Simulation summary

Q: What does DFT (r2SCAN) give for Pb₅HgS₆ (C2/m) (-1.6% biaxial strain in the (001) plane)?
A: The energy relative to the unstrained cell is 3.206 meV/atom and the mean in-plane stress, positive in tension is -1.229 GPa.

Q: What does PET-OMat-S (machine-learned potential) give for ordered CdHf₀.₅Ti₀.₅O₃ (R3) (+3% uniaxial strain along [0001])?
A: The energy relative to the unstrained cell is 5.064 meV/atom and the uniaxial stress, positive in tension is 4.204 GPa.

Q: What does PET-OMAD-S (machine-learned potential) give for Zr3PdSi3 (C2/m) (+3% biaxial strain in the (001) plane)?
A: The energy relative to the unstrained cell is 23.01 meV/atom and the mean in-plane stress, positive in tension is 7.031 GPa.

Task: estimate the DFT (r2SCAN) result for Ag2CdSiSe2Te2 (Fmm2) (+2% biaxial strain in the (001) plane, other dimensions held).
Answer: energy relative to the unstrained cell 6.790 meV/atom and mean in-plane stress, positive in tension 1.900 GPa

Task: estimate the PET-OMat-S (machine-learned potential) result for InB₃P₃As (Cm) (-0.5% biaxial strain in the (001) plane).
Answer: energy relative to the unstrained cell 0.468 meV/atom and mean in-plane stress, positive in tension -0.975 GPa

Q: What does DFT (r2SCAN) give for CuInSi₂O₆ (R3) (-0.5% biaxial strain in the (0001) plane)?
A: The energy relative to the unstrained cell is 0.832 meV/atom and the mean in-plane stress, positive in tension is -2.330 GPa.

Task: estimate the DFT (r2SCAN) result for In₅GaP₄Sb₂ (Cm) (+1.6% biaxial strain in the (001) plane).
Answer: energy relative to the unstrained cell 4.311 meV/atom and mean in-plane stress, positive in tension 1.566 GPa

Q: What does N12 give for RhSb₂ (P2₁/c) (+2.4% uniaxial strain along [100])?
A: The energy relative to the unstrained cell is 5.224 meV/atom and the uniaxial stress, positive in tension is 3.430 GPa.

Q: What does DFT (r2SCAN) give for Cu₂CdGeS₂Te₂ (Fmm2) (-0.75% uniaxial strain along [001])?
A: The energy relative to the unstrained cell is 0.155 meV/atom and the uniaxial stress, positive in tension is -0.291 GPa.

Q: What does DFT (r2SCAN) give for Ag₃NO₃Se (R3c) (+1.5% uniaxial strain along [1-100])?
A: The energy relative to the unstrained cell is 0.236 meV/atom and the uniaxial stress, positive in tension is 0.412 GPa.

Task: estimate the DFT-PBEsol result for X2-Y₂SiO₅ (-2% biaxial strain in the (001) plane).
Answer: energy relative to the unstrained cell 7.798 meV/atom and mean in-plane stress, positive in tension -4.519 GPa

Task: estimate the DFT (r2SCAN) result for pseudowollastonite-type SrSiO₃ (-0.5% biaxial strain in the (010) plane).
Answer: energy relative to the unstrained cell 0.431 meV/atom and mean in-plane stress, positive in tension -0.741 GPa